Computed values

At the DFT-PBEsol level, Cu on the Mn site in TiMnNa<sub>2</sub>S<sub>4</sub> [P2/m] (1-in-4 replacement) shows a substitution energy of 1.08 eV. According to HISS, a neutral Ru antisite on the Hf site (14-fold site) in In<sub>2</sub>RuHf<sub>6</sub> [P-62m] (27-atom supercell) has a density of states within about 0.4 eV of the Fermi level of 0.545 states/eV per atom. At the DFT-r2SCAN level, Hf substituting for Ta in TaB [Cmcm] (1 in 14) shows a lattice constant a of 3.285 Å, a lattice constant b of 8.721 Å, a lattice constant c of 3.160 Å, a mean distance from the doped site to its 7 nearest neighbours of 2.453 Å and a change in volume per atom of 0.809 %. At the MACE-MPA-0 (machine-learned potential) level, a neutral Sc vacancy defect (site 1 of 2) in GaSc<sub>3</sub>Y<sub>2</sub>N<sub>6</sub> [C2/m] (36-atom supercell, referenced to the pure elements) shows a formation energy of 6.14 eV. According to DFT-PBEsol, Ca on the Ga site in B2 GaCo (12.5% Ca substitution) has a density of states within about 0.4 eV of the Fermi level of 0.545 states/eV per atom. At the HISS level, the (100) surface of Sr2Cu2Zn [Immm] (4.2 Å film) shows a computed band gap of 0.00 eV. According to DFT-r2SCAN, Co on the Fe site in ZnFe<sub>2</sub>Hf<sub>2</sub> [P4/mbm] (1-in-12 replacement) (remark: doubtful) has a net spin moment of the cell of 16.45 μB. At the DFT-r2SCAN level, the (110) surface of TiFe2Ga [Fm-3m] (8.1 Å film) shows a mean distance to the nearest neighbour of 2.492 Å, a distance between the film's outermost nuclei of 6.933 Å and a shortest distance between two atoms of 2.476 Å. At the HSEsol level, Ca<sub>2</sub>Sr<sub>2</sub>Si<sub>3</sub>GeN<sub>4</sub> [Pm] shows a computed band gap of 0.00 eV. According to DFT (LDA), Sc<sub>5</sub>GeSe<sub>3</sub>S<sub>2</sub> [Cm] (remark: doubtful: it includes the strain energy of another functional's geometry) has an energy of mixing from Sc5GeSe5 and Sc5GeS5 in the C2/m structure of 6.117 meV/atom. At the DFT (LDA) level, a neutral Cs vacancy in CsRhSe2 [P-3m1] (36-atom cell) shows a computed widest gap near the Fermi level of 0.768 eV and a computed gap between filled and empty levels of 0.000 eV. At the DFT-r2SCAN level, a neutral Al vacancy (next to 8 Al and 2 Ru) in YRuAl11 [P-1] (26-atom cell) shows a density of states within about 0.4 eV of the Fermi level of 0.370 states/eV per atom. At the SevenNet-l3i5 (machine-learned potential) level, the (110) surface of TiCoNiZn [F-43m] (10.2 Å film) shows a surface energy of 1.49 J/m². According to MACE-MPA-0 (machine-learned potential), Al<sub>2</sub>Ga<sub>2</sub>InP<sub>5</sub> [Cm] (remark: without LO-TO splitting) has a highest zone-center phonon of 418 cm⁻¹. At the DFT-r2SCAN level, Mn substituting for Mg (site 1 of 3) in wadsleyite (Mg2SiO4) [Imma] (1 in 8) shows a net spin moment of the cell of 5 μB and a largest spin moment on one atom of 4.319 μB. At the PET-OMAD-S (machine-learned potential) level, a neutral H interstitial in La2Pd3AlSi4 [P-4m2] (40-atom cell, from the pure elements) shows a formation energy of 0.33 eV. At the DFT-r2SCAN level, Se on the Te site (site 3 of 5) in ZnHg<sub>3</sub>MgTe<sub>5</sub> [Cm] (1-in-15 replacement) shows a lattice constant a of 7.870 Å, a lattice constant b of 4.545 Å, a lattice constant c of 18.82 Å, a mean distance from the doped site to its 4 nearest neighbours of 2.624 Å and a change in volume per atom of -1.222 %. According to BEEF-vdW, a neutral Sc antisite on the In site (site 2 of 2) in In<sub>3</sub>TiSc<sub>12</sub> [P4/mmm] (32-atom supercell, referenced to the pure elements) (remark: doubtful: it includes the strain energy of another functional's geometry) has a formation energy of 1.45 eV. According to vdW-DF3-opt2, a (001) thin film of La<sub>5</sub>P<sub>4</sub>As (roughly 11 Å in thickness, corresponding to a {110} face of the cubic parent) has a density of states within about 0.2 eV of the Fermi level of 0.336 states/eV per atom. At the DFT-r2SCAN level, Se on the Ag site in α-silver gallium oxide [R-3m] (1-in-7 replacement) shows a net spin moment of the cell of 0.996 μB and a largest spin moment on one atom of 0.195 μB. According to DFT-r2SCAN, the (100) surface of MgLaNO [Pca21] (11.4 Å film) has a surface energy of 0.86 J/m². At the DFT-r2SCAN level, Ge substituting for As in LaAsO4 [I41/a] (1 in 4) shows a net spin moment of the cell of 1 μB and a largest spin moment on one atom of 0.173 μB. At the r2SCAN+D3(BJ)-ATM level, NbAlCN [P3m1] shows a density of states within about 0.4 eV of the Fermi level of 0.458 states/eV per atom. At the r2SCAN+SOC level, a neutral Ge vacancy defect in filled skutterudite Pt<sub>4</sub>ThGe<sub>12</sub> (34-atom supercell) shows a density of states within about 0.4 eV of the Fermi level of 0.377 states/eV per atom.